Computed values

crystal & space group & case & measured & functional & remark & result \\
\hline
L10 IrNb & - & - & - & PBEsol & - & in-plane ρλ product 5.557 10⁻¹⁶ Ω m²; (ρλ)_c 6.005 10⁻¹⁶ Ω m² \\
ZnCu₂Ni & P4/mmm & under 3 GPa pressure & - & PBEsol & - & in-plane ρλ product 9.346 10⁻¹⁶ Ω m²; (ρλ)_c 18.21 10⁻¹⁶ Ω m² \\
TiMoCu2 & P4mm & - & - & PBEsol & - & in-plane ρλ product 9.523 10⁻¹⁶ Ω m²; (ρλ)_c 17.35 10⁻¹⁶ Ω m² \\
NiAs-type scandium monotelluride & - & - & - & PBEsol & - & in-plane ρλ product 22.46 10⁻¹⁶ Ω m²; (ρλ)_c 12.43 10⁻¹⁶ Ω m² \\
α-zirconium & - & - & Poisson's ratio 0.35 (α (hcp), 298 K), longitudinal speed of sound 4.65 km/s (polycrystal, 293 K), transverse speed of sound 2.25 km/s (polycrystal, 293 K), Debye temperature 290 K (calorimetric, low-temperature limit) & PBE & - & in-plane ρλ product 16.11 10⁻¹⁶ Ω m²; (ρλ)_c 10.30 10⁻¹⁶ Ω m²; VRH Poisson's ratio 0.339; polycrystalline longitudinal elastic wave velocity vl 4.636 km s⁻¹; speed of sound (shear waves, polycrystal) 2.290 km s⁻¹; Debye temperature derived from elastic moduli 268.1 K \\
AgCu2Sn & P-6m2 & - & - & PBEsol & - & in-plane ρλ product 8.456 10⁻¹⁶ Ω m²; (ρλ)_c 9.604 10⁻¹⁶ Ω m² \\
FeSe & P4/nmm & - & - & rev-vdW-DF2 & doubtful & in-plane ρλ product 12.07 10⁻¹⁶ Ω m²; (ρλ)_c 242.5 10⁻¹⁶ Ω m² \\
anti-CdI2-type dititanium monoxide & - & under 6 GPa pressure & - & PBEsol & - & in-plane ρλ product 22.11 10⁻¹⁶ Ω m²; (ρλ)_c 10.43 10⁻¹⁶ Ω m² \\
CdZr₂ & I4/mmm & - & - & PBEsol & - & in-plane ρλ product 12.16 10⁻¹⁶ Ω m²; (ρλ)_c 15.42 10⁻¹⁶ Ω m² \\
1T-nickel ditelluride & - & - & - & optB88-vdW & - & in-plane ρλ product 13.02 10⁻¹⁶ Ω m² \\
AlCuCoTa & P4mm & - & - & PBE & - & in-plane ρλ product 9.044 10⁻¹⁶ Ω m²; (ρλ)_c 26.81 10⁻¹⁶ Ω m² \\
AlB2-type magnesium diboride & P6/mmm & - & - & r2SCAN & - & in-plane ρλ product 8.597 10⁻¹⁶ Ω m²; (ρλ)_c 10.66 10⁻¹⁶ Ω m² \\
dititanium nitride & R3̄m & - & - & PBE & - & in-plane ρλ product 10.14 10⁻¹⁶ Ω m²; (ρλ)_c 7.049 10⁻¹⁶ Ω m² \\
VZrC₂ & P4/mmm & using the ZrTaC₂ cell parameters & - & PBEsol & - & in-plane ρλ product 12.81 10⁻¹⁶ Ω m² \\
Al₂PtRh & P4/mmm & using the RhNiAl₂ cell parameters & - & PBE & - & in-plane ρλ product 8.815 10⁻¹⁶ Ω m²; (ρλ)_c 7.474 10⁻¹⁶ Ω m² \\
alpha-hafnium metal & - & - & - & LDA (VWN) & - & in-plane ρλ product 15.10 10⁻¹⁶ Ω m²; (ρλ)_c 11.44 10⁻¹⁶ Ω m² \\
NiCoMn & P3m1 & - & - & PBEsol & doubtful & in-plane ρλ product 3.493 10⁻¹⁶ Ω m²; (ρλ)_c 6.604 10⁻¹⁶ Ω m² \\
Ga₂Nb & P6/mmm & - & - & PBEsol & - & in-plane ρλ product 14.72 10⁻¹⁶ Ω m²; (ρλ)_c 8.950 10⁻¹⁶ Ω m² \\
CsCl-type cobalt monoaluminide & - & - & - & PBEsol & - & in-plane ρλ product 16.65 10⁻¹⁶ Ω m²; (ρλ)_c 16.72 10⁻¹⁶ Ω m² \\
zirconium monosulfide & P4/nmm & - & - & PBE & - & in-plane ρλ product 6.888 10⁻¹⁶ Ω m²; (ρλ)_c 23.85 10⁻¹⁶ Ω m² \\
3R-tantalum(IV) selenide & R3m & - & - & PBE+D3(BJ) & - & in-plane ρλ product 11.82 10⁻¹⁶ Ω m²; (ρλ)_c 111.9 10⁻¹⁶ Ω m² \\
Au₂Zr & I4/mmm & - & - & PBEsol & - & in-plane ρλ product 26.82 10⁻¹⁶ Ω m²; (ρλ)_c 42.84 10⁻¹⁶ Ω m² \\
Au₂Lu & I4/mmm & - & - & PBEsol & - & in-plane ρλ product 15.89 10⁻¹⁶ Ω m²; (ρλ)_c 14.19 10⁻¹⁶ Ω m² \\
tantalum(IV) telluride & R3̄m & - & - & LDA & - & in-plane ρλ product 11.49 10⁻¹⁶ Ω m²; (ρλ)_c 35.59 10⁻¹⁶ Ω m² \\